First-principles data

| Compound | Space group | System | Method | Result |
|---|---|---|---|---|
| ordered Ba0.5Sr0.25Ca0.25Se0.75S0.25 | P1 | - | PBEsol | electron effective mass m* 0.39 m_e |
| Cd1 Pt1 Rh1 Sc1 | F-43m | - | HSE06 | density of states N(E) averaged over approximately EF ± 0.2 eV 0.433 states/eV per atom; mean Fermi velocity ⟨vF⟩ 4.593 10⁵ m/s; elastic stiffness coefficient c11 143.8 GPa; elastic stiffness coefficient c12 160.1 GPa; elastic stiffness coefficient c44 82.25 GPa |
| Pd2Co3Pt2Ni | I-4m2 | - | r2SCAN+rVV10 | degree of spin polarisation around EF -69.63 %; largest atomic spin magnetic moment 2.256 Bohr magnetons |
| Ba3Ga2O6 | I4/mmm | at 10 GPa | PBEsol | volume per atom 14 Å³ per atom |
| Co1 Fe1 Ni3 | Imm2 | - | PET-OMat-S (machine-learned potential) | volume per atom 11 Å³ per atom |
| Ca2 I6 Mn1 | P-31m | pressure: 1 GPa | rev-vdW-DF2 | a-axis length 7.416 Å; cell length c 6.743 Å; density 4.636 g/cm^3; average nearest-neighbor distance 2.950 Å; minimum first-shell distance around I 2.913 Å; maximum distance from I to its first-shell neighbors 3.082 Å |
| CsRbLa2O4 | P-6m2 | - | PBEsol | directionally averaged hole effective mass (harmonic mean) 1.531 m_e; G_VRH 31.92 GPa; aggregate Young's modulus Y (VRH) 83.34 GPa; elastic stiffness coefficient c11 154.6 GPa; elastic stiffness coefficient c12 59.11 GPa |
| Co2 Fe1 Ni1 | P4/mmm | - | PBEsol | formation energy per atom 0.0 eV atom⁻¹ |
| C3 Lu2 Mo2 | C2/m | - | r²SCAN | density of states N(E) averaged over approximately EF ± 0.2 eV 0.299 states/eV per atom |
| Mg6Pd8SbAs | P2/m | -0.5% biaxial strain in the (001) plane | r²SCAN | density of states N(E) averaged over approximately EF ± 0.4 eV 0.314 states/eV per atom; strain energy Es 0.551 meV per atom; mean in-plane stress (negative in compression) -1.096 GPa |
| Ca1 Se2 Y1 | Imma | - | r²SCAN | volume per atom 25 Å³ per atom |
| N5 Nb2 Ti1 Zr2 | R3m | - | MACE-MPA-0 (machine-learned potential) | volume per atom 11 Å³ per atom |
| Cu1 Dy1 Pb1 | P6_3mc | - | HSE06 | density of states N(E) averaged over approximately EF ± 0.2 eV 0.114 states/eV per atom; degree of spin polarisation around EF 41.31 %; largest atomic spin magnetic moment 5.053 Bohr magnetons |
| C4 Co4 Pb1 Sr1 | I422 | - | PBEsol+DMFT | maximum PM-phase persistent d-shell moment 0.162 Bohr magnetons; maximum equal-time d-shell moment 1.422 Bohr magnetons; quasiparticle mass enhancement 1/Z 1.243 |
| C6 Ta5 V1 | C2/m | - | PBEsol | density of states N(E) averaged over approximately EF ± 0.4 eV 0.379 states/eV per atom |
| As2 Bi1 Ca4 Mg2 Sb1 | Cm | +0.5% strain applied along the [001] axis | r²SCAN | electron effective mass m* 0.34 m_e |
| SnS2 | - | sheet | HSE06@PBE | calculated Eg^dir 2.705 eV |
| Mo1 N4 Zr4 | I4/m | - | PET-OMAD-S (machine-learned potential) | elastic stiffness coefficient c44 102.2 GPa; ν_VRH 0.273; polycrystalline longitudinal elastic wave velocity vl 6.972 km/s; vt (polycrystal) 3.896 km/s; Debye temperature from elastic constants 557.2 K |
| Se4 Sn5 | I4/m | - | r²SCAN | volume per atom 30 Å³ per atom |
| ordered Zn0.5Cd0.5Te | P-4m2 | -3% strain applied along the [110] axis | HSE06 | calculated Eg^dir 1.691 eV |
| ordered Mo0.75W0.25Se2 | P-6m2 | - | rev-vdW-DF2 | formation energy per atom -0.6 eV atom⁻¹ |
| Cd4GeSiO8 | P2/m | - | GW (G0W0@r2SCAN) | calculated Eg^dir 2.211 eV |
| ordered Cs0.75Rb0.25SnBi | Cm | -4.5% strain applied along the [001] axis | PBEsol | strain energy Es 6.888 meV per atom; stress along the uniaxial loading direction (positive for tension) -1.129 GPa |
| Ca1 F6 Li1 Lu1 | P3 | - | PET-MAD-S 1.6 (machine-learned potential) | softest optical mode frequency at q = 0 (negative if unstable) 137.3 cm⁻¹ |